amorphous InGaZnO₄ slab bearing 6.9 OH per square nanometer of surface, band of the W-F stretch of F bonded to W (mixed with the bend of OH bonded to two Zn; the lower in wavenumber of 2 such; one mode per cell) at the reacting site before the step O-H* + O-WF5* → (O)2WF4* + HF (earlier: WF6 binds at O-H and loses F as HF), 1.2 nm² surface cell | GGA-PBEsol (remark: such values missed their lab check in r2SCAN+rVV10; one small patch, and a learned potential made the glass) | band position (harmonic approximation): 607 1/cm
amorphous ternary oxide containing indium and zinc in a mole ratio of 5 to 1, O atom (bonded to 4 In; 2.98 Å from the defect) at an O vacancy holding one H (charge -1; as H on metal; the missing O was bonded to 4 In; nearest metals In at 2.0 Å, In at 2.2 Å, In at 2.3 Å, In at 2.4 Å and Zn at 3.3 Å) | r²SCAN (remark: such values missed their lab check; a learned potential made the glass; it may ionize in a larger cell; metals trap two of the electrons, and in HSE06 such forms are almost never as stable as charge +1) | ¹⁷O C_Q: -3.19 MHz | electric-field-gradient (EFG) asymmetry η: 0.13